When HfNbNiSi3 (Amm2, No. 38) is calculated with r²SCAN (remark: without LO-TO splitting), the highest zone-center phonon frequency is 395 cm-1.
We ran HSE on In4N2PSb (P3m1, No. 156) (remark: without LO-TO splitting) and found that its highest zone-center phonon frequency is 514 cm-1.
When Al4Ru2Sc3Ti3 (I4/mmm, No. 139) is calculated with r²SCAN (remark: without LO-TO splitting), the highest zone-center phonon frequency is 362 cm-1.
When Co2SrZr (P4/mmm, No. 123) is calculated with HSE12s (remark: doubtful; without LO-TO splitting), the highest zone-center phonon frequency is 189 cm-1.
When AlCdSbSe (R3m, No. 160) is calculated with GGA-PBEsol (remark: without LO-TO splitting), the highest zone-center phonon frequency is 337 cm-1.
When F6NiSn (R-3, No. 148) (P = 2.5 GPa) is calculated with MACE-MPA-0 (machine-learned potential) (remark: without LO-TO splitting), the highest zone-center phonon frequency is 602 cm-1.
When wurtzite MgTe (uniaxial strain ε = -1% along [11-20]) is calculated with GGA-PBEsol (remark: without LO-TO splitting), the highest zone-center phonon frequency is 262 cm-1.
We ran GGA-PBEsol on Se2TeZn3 (Imm2, No. 44) (biaxially strained by +1.5% in the (001) plane) (remark: without LO-TO splitting) and found that its highest zone-center phonon frequency is 214 cm-1.
We ran GGA-PBEsol on MgPb2S2Se (I4/mmm, No. 139) (P = 8 GPa) (remark: without LO-TO splitting) and found that its highest zone-center phonon frequency is 332 cm-1.
We ran PET-MAD-S 1.6 (machine-learned potential) on Cd3MgS3Se (P3m1, No. 156) (P = 3 GPa) (remark: without LO-TO splitting) and found that its highest zone-center phonon frequency is 340 cm-1.
We ran DFT-LDA on ClCuK2 (Cmcm, No. 63) (remark: without LO-TO splitting) and found that its highest zone-center phonon frequency is 255 cm-1.
When BiPd4Sn (F-43m, No. 216) (fixed Ag4SnBi cell) is calculated with HSE (remark: without LO-TO splitting), the highest zone-center phonon frequency is 189 cm-1.